At the r2SCAN meta-GGA level, TiTaCo2Ir2Zn2 [P-4m2, No. 115] shows a resistivity–mean free path product along the worst axis of 19.6 ×10⁻¹⁶ Ω m².